First-principles data

[HSE06] triclinic CaGe₂O₅: computed direct band gap = 4.66 eV